Simulation summary

perovskite SrZrO3:Al,F (1 Al_Zr + 1 F_O per 8 f.u.), lowest arrangement found, stress-free, space group P1, pseudocubic axes a ≤ b ≤ c | PBEsol on r2SCAN+rVV10 geometries (remark: not checked against measurements) | average BEC of Sr along a: 2.50 e | mean Born charge of strontium in the b direction: 2.52 e | site-averaged BEC of Sr along c: 2.52 e | average BEC of Zr along a: 5.78 e | mean Born charge of zirconium in the b direction: 5.78 e | site-averaged BEC of Zr along c: 5.68 e
Sr5Ti4O13 in the Ruddlesden-Popper structure with 2 substitutional Ba on the Sr sublattice per 2-formula-unit cell, lowest arrangement found, stress-free, space group Cm, the ideal Ruddlesden-Popper cell's axes a ≤ b | PBEsol on r2SCAN+rVV10 geometries (remark: not checked against measurements) | average BEC of Sr along a: 2.46 e | mean Born charge of strontium in the b direction: 2.46 e | site-averaged BEC of Sr along c: 2.75 e | average BEC of Ba along a: 2.82 e | mean Born charge of barium in the b direction: 2.82 e | site-averaged BEC of Ba along c: 2.45 e